{"compound": "TiRhCuSn", "space_group": "F-43m", "method": "r2SCAN meta-GGA", "distance between the nearest rhodium and tin atoms [angstrom]": 2.71, "distance between the nearest titanium and copper atoms [angstrom]": 2.71, "distance between the nearest titanium and rhodium atoms [angstrom]": 2.71}
{"compound": "HoCo2B2", "space_group": "I4/mmm", "method": "r2SCAN meta-GGA", "unscreened free-carrier plasma energy ħω_p [eV]": 4.48, "smallest principal value of unscreened ħω_p [eV]": 4.00, "position of the lowest plasmon resonance [eV]": 14.77, "solar-weighted absorptance of an optically thick sample [%]": 47, "visible light transmission (VLT) through a 10 nm film [%]": 31, "width of the hyperbolic region [eV]": 0.00}
{"compound": "AcMnIO6", "space_group": "P312", "method": "r2SCAN meta-GGA", "conduction-band effective mass [m_0]": 0.64}
{"compound": "La6Sb5As", "space_group": "C2/m", "method": "r2SCAN+rVV10", "elastic stiffness C44 [GPa]": 49.4, "elastic stiffness C55 [GPa]": 49.5, "elastic stiffness C66 [GPa]": 36.1, "elastic stiffness C15 [GPa]": -18.8, "elastic stiffness C25 [GPa]": 18.9, "elastic stiffness C35 [GPa]": 0.0}
{"compound": "Cs2BaNp2S7", "space_group": "I4/mmm", "method": "r2SCAN+rVV10", "occupied Np 5f band centre relative to the VBM [eV]": -1.26, "S 3p electron count per atom (filled states)": 4.6, "occupied S 3p band centre relative to the VBM [eV]": -1.99}
{"compound": "RbBi3O4Br2", "space_group": "Amm2", "method": "HSE06 hybrid DFT", "theoretical smallest direct band-gap energy Eg,dir [eV]": 3.63, "theoretical band gap with SOC [eV]": 2.86, "theoretical spin-orbit-corrected direct band-gap energy [eV]": 3.26}
{"compound": "Pd2Pt3Zn3", "space_group": "Immm", "method": "r2SCAN meta-GGA", "distance between the nearest palladium and zinc atoms [angstrom]": 2.59, "distance between the nearest platinum and zinc atoms [angstrom]": 2.64}
{"compound": "sodium germanate", "space_group": "Cmc2_1", "method": "r2SCAN meta-GGA", "average Bader volume per Na atom [Å^3]": 8.8, "average Bader volume per Ge atom [Å^3]": 8.3, "average Bader volume per O atom [Å^3]": 18.9}
{"compound": "CrCmS3", "space_group": "Pnma", "method": "r2SCAN meta-GGA", "unsigned on-site spin magnetic moment (Cr, w/ SOC) [μB]": 2.69, "absolute local spin moment on curium including SOC [μB]": 6.58}
{"compound": "NaSrIrCl6", "space_group": "P-31c", "system": "193Ir Mössbauer spectrum", "method": "r2SCAN+rVV10", "δ(Ir) relative to metallic Ir [mm/s]": -2.10}
{"compound": "Sr7Ge3N2", "space_group": "Cmmm", "method": "r2SCAN meta-GGA", "ΔEf [eV atom⁻¹]": -0.66}
{"compound": "NiPt12O16", "space_group": "P-1", "method": "r2SCAN+U", "net magnetization [Bohr magnetons per atom]": 0.07}
{"compound": "DyCuCd", "space_group": "P-62m", "method": "r2SCAN meta-GGA", "ΔEf [eV atom⁻¹]": -0.34}
{"compound": "C4H4CuN4O6", "space_group": "Pmna", "method": "r2SCAN+rVV10", "Vzz(H) [×10²¹ V/m²]": 2.75, "η of the EFG at H": 0.07, "absolute value of eQV_zz/h at the hydrogen nucleus [MHz]": 0.190, "highest ν_NQR(H) [MHz]": 0.146}
{"compound": "NH4NO3-II", "method": "r2SCAN+rVV10 shifted to the HSE06 gap", "refractive index n (λ → ∞)": 1.60, "high-frequency dielectric constant": 2.57, "refractive index at 589 nm": 1.62, "Δn(λ → ∞)": 0.149, "birefringence at a wavelength of 589 nm": 0.159, "Abbe no.": 45, "experiment": "refractive index 1.585 (tetragonal, at 589 nm, greatest principal value)"}
{"compound": "K2GaSb2", "space_group": "Pnma", "method": "r2SCAN+rVV10", "average Bader volume per K atom [Å^3]": 23.9, "average Bader volume per Ga atom [Å^3]": 25.4, "average Bader volume per Sb atom [Å^3]": 51.3}
{"compound": "Nb2OsB2", "space_group": "P4/mnc", "method": "r2SCAN meta-GGA", "σ_abs/V for a small spherical nanoparticle in water at λ = 400–700 nm [μm²/μm³]": 11, "σ_abs/V for a small spherical nanoparticle in water at λ = 700–1350 nm [μm²/μm³]": 4.5}
{"compound": "Y2Bi", "space_group": "P4/nmm", "method": "r2SCAN+rVV10", "σ_abs/V for a small spherical nanoparticle in water at λ = 400–700 nm [μm²/μm³]": 13, "σ_abs/V for a small spherical nanoparticle in water at λ = 700–1350 nm [μm²/μm³]": 7.9}
{"compound": "BaGaWO5", "space_group": "C2/c", "method": "r2SCAN+U", "Vzz(Ba) [×10²¹ V/m²]": 17.8, "η of the EFG at Ba": 0.16, "absolute value of eQV_zz/h at the barium nucleus [MHz]": 102, "highest ν_NQR(Ba) [MHz]": 51.1, "Vzz(Ga) [×10²¹ V/m²]": 2.92, "η of the EFG at Ga": 0.26}
{"compound": "AgMnF4", "space_group": "P2_1/c", "method": "r2SCAN+U", "Ag 4d electron count per atom (filled states)": 9.9, "occupied Ag 4d band centre relative to the VBM [eV]": -1.03, "Mn 3d electron count per atom (filled states)": 4.8, "occupied Mn 3d band centre relative to the VBM [eV]": -4.20, "F 2p electron count per atom (filled states)": 5.7, "occupied F 2p band centre relative to the VBM [eV]": -4.54}
{"compound": "LaAg2Zn9", "space_group": "R-3m", "method": "r2SCAN meta-GGA", "dNN(Zn–Zn) [angstrom]": 2.50, "distance between the nearest silver and zinc atoms [angstrom]": 2.89, "distance between the nearest lanthanum and zinc atoms [angstrom]": 3.02}
{"compound": "Ca2Rh3As", "space_group": "R-3m", "method": "r2SCAN meta-GGA", "imaginary dielectric function ε2 (interband only) at 0.5 eV": 77, "imaginary dielectric function ε2 (interband only) at 0.75 eV": 42, "imaginary dielectric function ε2 (interband only) at 1 eV": 28, "imaginary dielectric function ε2 (interband only) at 1.25 eV": 32, "imaginary dielectric function ε2 (interband only) at 1.5 eV": 27, "imaginary dielectric function ε2 (interband only) at 2 eV": 19}
{"compound": "RhCu", "space_group": "Pmmn", "method": "r2SCAN meta-GGA", "width of the hyperbolic region [eV]": 0.00, "average interband contribution to Im(ε) in the 800–2500 nm range": 66}
{"compound": "Ti2WCo", "space_group": "P4/mmm", "method": "r2SCAN meta-GGA", "Ti 3d electron count per atom (filled states)": 2.9, "band center ε_3d − EF of occupied Ti states [eV]": -1.85, "W 5d electron count per atom (filled states)": 5.2, "band center ε_5d − EF of occupied W states [eV]": -1.97, "Co 3d electron count per atom (filled states)": 7.8, "band center ε_3d − EF of occupied Co states [eV]": -2.26}
{"compound": "CaMg2Cu2Si2", "space_group": "R-3m", "method": "r2SCAN meta-GGA", "plasma frequency [eV]": 4.02, "rms Fermi velocity ⟨v_F²⟩^(1/2) [×10⁵ m/s]": 7.27, "interconnect figure of merit ρλ [×10⁻¹⁶ Ω m²]": 22.5, "min. plasma freq. [eV]": 3.09, "maximum plasma energy ħω_p [eV]": 4.41, "resistivity–mean free path product along the best axis [×10⁻¹⁶ Ω m²]": 19.2}
{"compound": "Ru2RhAl3", "space_group": "Cmmm", "method": "r2SCAN meta-GGA", "average Bader charge of Ru [e]": -2.15, "average Bader charge of Rh [e]": -1.92, "average Bader charge of Al [e]": 2.08}
{"compound": "Cs2MgZnCl6", "space_group": "R-3m", "method": "r2SCAN+rVV10 shifted to the HSE06 gap", "photon energy hν at the 1 per micron onset of direct absorption [eV]": 5.28, "theoretical absorption onset energy minus bandgap [eV]": 0.29, "photon energy hν at the 10 per micron onset of direct absorption [eV]": 6.55, "α at 589 nm (direct transitions only) [per μm]": 0.00, "ideal solar cell efficiency for a 0.5 μm thick absorber with direct absorption only [%]": 0.0}
{"compound": "Ba3IrIn2", "space_group": "C2/c", "method": "r2SCAN meta-GGA", "ρλ figure of merit along the worst transport axis [×10⁻¹⁶ Ω m²]": 65.3}
{"compound": "Y4AgGa12", "space_group": "Im-3m", "method": "r2SCAN meta-GGA", "plasma frequency [eV]": 4.22, "rms Fermi velocity ⟨v_F²⟩^(1/2) [×10⁵ m/s]": 6.13, "interconnect figure of merit ρλ [×10⁻¹⁶ Ω m²]": 18.5}
{"compound": "Pd6CuGa5", "space_group": "P2/m", "method": "r2SCAN meta-GGA", "distance between the nearest palladium and gallium atoms [angstrom]": 2.60, "distance between the nearest palladium and copper atoms [angstrom]": 2.68}
{"compound": "K2HgZn2H6", "space_group": "P-1", "method": "r2SCAN meta-GGA", "distance between the nearest zinc and hydrogen atoms [angstrom]": 1.58, "distance between the nearest potassium and hydrogen atoms [angstrom]": 2.56, "distance between the nearest mercury and hydrogen atoms [angstrom]": 3.29}
{"compound": "Cs5Hg19", "space_group": "I4/m", "method": "r2SCAN meta-GGA", "bulk elastic modulus [GPa]": 17}